Simulation summary

formula  space group  system  theory  remark  result
third transition state in the aqueous cleavage of the Si-N bond of Si(OSi(OH)3)(OH)2-NHSiH3 (a cluster model of nitride with silica on it) by acid hydrolysis with H3O⁺  -  3 further explicit waters, etchant at 1 mol/L, associative path; at this point: Si-N breaks  B3LYP-D4/C-PCM  -  Si-N bond distance (bond to the leaving group) 2.436 angstrom; imaginary frequency magnitude 189 cm-1
non-crystalline SiO<sub>2</sub>  -  one Ne atom, bottleneck of one cell, ring = 6 Si + 6 O, d(bottleneck center–nearest atom) = 2.3 Å in the unperturbed host, guest–host d<sub>min</sub> = 2.51 Å for Ne···O  r2SCAN+rVV10  a learned potential made the glass  jump distance 4.3 angstrom; largest net host-atom displacement for the hop across the barrier 0.1 angstrom; energy barrier for that single jump from its higher-energy side at coarser settings 0.33 eV; E<sub>m</sub> of that single hop from its lower-energy site (coarser settings) 0.36 eV
multilayer WSe<sub>2</sub> (layers: 5, stacking: AbA BaB AcA CbC BcB)  -  stacking written from the bottom layer up, anion sites capitalized  r2SCAN+rVV10  not checked against measurements  conduction band edge at a fraction 0.53 of the path from Γ to K with respect to the vacuum level above the slab -3.888 eV; contribution of layer 1 from the bottom to the conduction band minimum 22 %; contribution of layer 2 from the bottom to the conduction band minimum 41 %; contribution of layer 3 from the bottom to the conduction band minimum 24 %; contribution of layer 4 from the bottom to the conduction band minimum 10 %; contribution of layer 5 from the bottom to the conduction band minimum 3 %
TiN(111) with θ(O) = 1 at the next N sites and θ(H) = 1/3 on top of the O  -  reaction OH* + AcOH → OAc* + H2O (AcOH = acetic acid), lateral cell area 0.93 nm², under 10 Pa of gas  transition-state theory on r2SCAN+rVV10  not checked against measurements  −k<sub>B</sub> d ln k<sub>des</sub>/d(1/T) of the gaseous product at 250 °C 0.72 eV; lg(A/s⁻¹), desorption of the gaseous product, T = 250 °C 15.6; log10 of the first-order rate constant for desorption of the gaseous product in s⁻¹ at 250 °C 8.6
chlorine incorporated in place of oxygen in an amorphous In-Zn-O network (In-to-Zn ratio of 2 to 1)  -  oxygen position formerly bound to four indium atoms at 2.10, 2.18, 2.26 and 2.26 Å, Fermi level at the bottom of the conduction band, relative to half a molecule each of Cl<sub>2</sub> and O<sub>2</sub>  DD-PBE0  a learned potential made the glass; not checked against measurements; one site in one model  formation energy in charge state +1 1.08 eV
gaseous YH2⁺  -  singlet, cation of: yttrium dihydride  ωB97X-D3(BJ)  -  harmonic wavenumber of normal mode 1 of 3 in order of increasing frequency 531 cm-1; harmonic wavenumber of normal mode 2 of 3 in order of increasing frequency 1669 cm-1; harmonic wavenumber of normal mode 3 of 3 in order of increasing frequency 1711 cm-1
Ta⁻ production from gas-phase TaH by electron attachment with H atom loss  -  -  r2SCAN-D4//ωB97X-D3(BJ)  not checked against measurements; includes a large, rough spin-orbit shift; a ground state's spin is unsure; an atom's spin-orbit lowering may be too small  0 K thermochemical limit for the reaction 2.39 eV
elementary step OSiO* + * → SiO* + O* on Mo<sub>3</sub>Si(110) with Si termination  -  -  RPBE//rev-vdW-DF2  not checked against measurements  ΔE<sub>rxn</sub> (species adsorbed separately) 0.61 eV
m-ZrO<sub>2</sub> (space group P21/c) with substitutional Al at 12.5% and Si at 6.25% of cation sites plus charge-compensating vacancies at 3.12% of O sites  -  stress-free, Zr<sub>26</sub>Al<sub>4</sub>Si<sub>2</sub>O<sub>62</sub> SQS supercell, one configuration  r2SCAN+rVV10  -  density (ρ) 5.392 g/cm3; effective polar phonon frequency ω<sub>eff</sub> 330 cm-1
CH<sub>2</sub>* + CH* formation from CH<sub>2</sub>CH* on the (10-11) plane of ε-TaN with a terminating N layer  -  -  rev-vdW-DF2  this method missed its lab check  transition-state energy relative to the adsorbed reactant 1.17 eV
elementary step CH<sub>2</sub>CHCCH<sub>2</sub>* + O* → CH<sub>2</sub>CCHCH* + OH* on Ru(10-15)  -  -  harmonic transition-state theory on optB88-vdW//rev-vdW-DF2  the same calculation in rev-vdW-DF2 missed its lab check on barriers  log10 k<sub>fwd</sub> (s⁻¹ per site, unit coverages) at 200 °C -2.2; log10 k<sub>fwd</sub> (s⁻¹ per site, unit coverages) at 300 °C 0.5; log10 k<sub>fwd</sub> (s⁻¹ per site, unit coverages) at 400 °C 2.4; log10 k<sub>b</sub> (s⁻¹ per site, unit coverages) at 300 °C 0.4
the gas-phase reaction TaCl5(NMe3) → TaCl5 + NMe3  -  -  CCSD(T)//PBE0-D3(BJ)  not checked against measurements  BDE_298 109.3 kJ/mol
non-crystalline In–Ga–Zn oxide with [In]:[Ga]:[Zn] = 4:1:1  -  O atom (bonded to 2 In and 1 Ga; to 2 In and 2 Ga without the defect; 3.24 Å from the defect) at an O vacancy (charge 0; the missing O was bonded to 2 In and 1 Ga; nearest metals In at 1.6 Å, In at 1.8 Å, Ga at 2.8 Å, In at 3.2 Å and In at 3.9 Å)  r²SCAN  not checked against measurements; a learned potential made the glass; includes a lasting rearrangement of the glass; with the core hole its sign may differ  initial-state ΔBE(O 1s) vs. the O mean in the defect-free film -0.58 eV; defect-induced initial-state shift in the O 1s binding energy of the same atom -0.51 eV
3-layer stack of MoSi2N4 in AbBcBbA BaAcAaB AbBcBbA stacking  -  stacking written from the bottom layer up, anion sites capitalized  LDA  not checked against measurements  fixed lattice constant (a = a<sub>monolayer</sub>) 2.878 angstrom; electrostatic potential step Δφ across the slab (vacuum above minus below) 0.0 mV; 2D electric polarization along the upward surface normal 0.000 pC/m
Hf(NEt2)4 adsorbed on Si(100)-(2×1), with one Cl on each dimer atom  -  adsorbed without dissociation, 0.42/nm²  HSE06-D3//r2SCAN+rVV10  not checked against measurements; the gap nearly closes, so it's sensitive to the cell and method  ΔE<sub>ads</sub> (negative means binding) -0.78 eV
NiBi2  C2/m  r2SCAN structure, axes b < c < a  r2SCAN with spin–orbit coupling  -  v<sub>F</sub> (Fermi-surface average) 4.80 ×10⁵ m/s
rock salt AlN with Sc on 45.8% of the cation sites  -  stress-free, one quasi-random Al26Sc22N48 cell  HSE06 on r2SCAN+rVV10 geometries  this method missed its lab check  computed VBM–CBM gap (counting any defect levels) 2.10 eV
amorphous In-Ga oxide (In:Ga = 3:1)  -  O atom (bonded to 4 In at 2.07 to 2.43 Å), defect-free, quenched sample 3  r2SCAN with semicore states  such values missed their lab check; a learned potential made the glass  oxygen-17 quadrupolar coupling C_Q -2.44 MHz
Pt2Sn3  P63/mmc  r2SCAN structure  r2SCAN + Boltzmann transport with a constant mean free path  not checked against measurements  Δρ<sub>⊥</sub>/ρ<sub>0</sub> (orbital, averaged over three axes, Bλ = 100 T·nm) 1.5 %; Δρ<sub>⊥</sub>/ρ<sub>0</sub> (orbital, averaged over three axes, Bλ = 1000 T·nm) 40 %; orbital contribution to the longitudinal magnetoresistance at Bλ = 100 T nm, averaged over x, y and z 0.65 %; orbital contribution to the longitudinal magnetoresistance at Bλ = 1000 T nm, averaged over x, y and z 9.6 %
InP (001) (2x4 mixed-dimer reconstruction, otherwise clean)  -  reaction Cl* + H* → HCl(g) (recombinative desorption) at the two atoms of one dimer (In-Cl and P-H), 2.77 nm² supercell  r2SCAN+rVV10  this method missed its lab check on barriers; no saddle was found  forward activation energy 1.59 eV
oxygen-vacancy–sulfur complex near the interface of an amorphous Al<sub>2</sub>O<sub>3</sub> film on amorphous InGaZn<sub>4</sub>O<sub>7</sub>  -  at a depth of 0.2 Å in amorphous Al<sub>2</sub>O<sub>3</sub> from interface 1  HISS  one site in one model; a nearby site is lower; a lower state of another sort isn't counted; not checked against measurements  binding energy E<sub>b</sub> referenced to an isolated S atom, positive for a bound state, with the defect charge unchanged at +1 3.09 eV
elementary step C<sub>2</sub>H<sub>4</sub>* + * → CH<sub>2</sub>CH* + H* on TaSi<sub>2</sub>(10-12) with Si termination  -  -  harmonic transition-state theory on RPBE//rev-vdW-DF2  -  log10 of the rate constant of the forward reaction in s⁻¹ at 200 °C 6.2; log10 of the rate constant of the forward reaction in s⁻¹ at 300 °C 7.5; log10 of the rate constant of the forward reaction in s⁻¹ at 400 °C 8.4; log10 k<sub>b</sub> (s⁻¹ per site, unit coverages) at 300 °C 6.2; common logarithm of the reaction probability per molecule striking the surface from the gas at 300 °C -7.0
B-doped rocksalt Al<sub>0.75</sub>Sc<sub>0.25</sub>N with 8.33% of the cation sites substituted  -  stress-free, Al<sub>32</sub>Sc<sub>12</sub>B<sub>4</sub>N<sub>48</sub> SQS supercell, one configuration  HSE06 on r2SCAN+rVV10 geometries  the same calculation in r2SCAN+rVV10 missed its lab check  energy difference from the wurtzite phase, E − E<sub>wurtzite</sub> 182.0 meV per formula unit
gaseous GaH3(AsH3)⁺  -  doublet, cation of: (arsine)trihydridogallium  ωB97X-D3(BJ)  -  maximum H-Ga-H angle 131 deg
hexagonal ZrMoP  P-62m, No. 189  r2SCAN lattice parameters and atomic positions  HSE06  -  v<sub>F</sub> (Fermi-surface average) 4.07 ×10⁵ m/s
bare In0.5Ga0.5As(110)  -  -  HSE06//r2SCAN+rVV10  the alloy is an ordered stand-in; a thin slab's edges, which may be those of its other face  energy of the top of the valence band relative to the vacuum level -5.28 eV; conduction-band minimum (CBM) referenced to vacuum -3.84 eV
O interstitial in amorphous In-Ga-Zn-O (In:Ga:Zn = 1:3:2)  -  site whose q = 0 relaxed structure is a peroxide, cation distances 1.87 Å (Ga), 2.06 Å (Zn) and 2.44 Å (Zn) for one O, 1.94 and 1.99 Å (both Zn) for the other, n-type limit with E<sub>F</sub> at the CBM, ½O<sub>2</sub> reservoir  HSE06  a learned potential made the glass; not checked against measurements, and a related check on crystals missed; a single hole may be bound too weakly; one site in one model  formation energy in charge state -1 0.66 eV
the reaction Al(CH3)3Cl* → Al(CH3)3* + Cl* on W(110)  -  -  RPBE//rev-vdW-DF2  this method puts whole depositions too far uphill; a bond is so stretched that an adsorbate may be little more than its pieces  ΔE<sub>rxn</sub> (species adsorbed separately) 0.09 eV
cubic NiAl  Pm-3m, No. 221  vacancy-mediated migration of Zn, substitutional on the Ni site, paired with V_Ni  r²SCAN  this method missed its lab check; an upper bound  E<sub>a</sub> for diffusion at constant c<sub>v</sub> 2.81 eV
amorphous gallium zinc oxide with an atomic Ga:Zn ratio of 1:1  -  Ga atom (bonded to 4 O; 3.44 Å from the defect) at an O vacancy holding one H (charge -1; as H on metal; the missing O was bonded to 2 Ga and 2 Zn; nearest metals Zn at 1.9 Å, Ga at 2.1 Å, Ga at 2.1 Å, Zn at 2.2 Å and Zn at 3.2 Å)  r²SCAN  such values missed their lab check; a learned potential made the glass; metals trap two of the electrons, and in HSE06 such forms are almost never as stable as charge +1  ⁷¹Ga quadrupole coupling constant (C_Q) 16.0 MHz; quadrupolar asymmetry 0.51
the gas-phase reaction cyclo[C(CH3)(SiH3)CHCHCHCH] → cyclo[C(CH2)CHCHCHCH] + SiH4  -  -  ωB97M-V//PBE0-D3(BJ)  not checked against measurements  reaction enthalpy at 298 K 116.9 kJ/mol
CH<sub>3</sub>CHNCH<sub>3</sub>(ads) → CH<sub>3</sub>CNCH<sub>3</sub>(ads) + H(ads) on Si-terminated RhSi(011) (MnP type, axes b < a < c)  -  -  optB88-vdW//rev-vdW-DF2  the same calculation in rev-vdW-DF2 missed its lab check  transition-state energy relative to the adsorbed reactant 0.82 eV; E<sub>TS</sub> − E(gas-phase reactant) -0.81 eV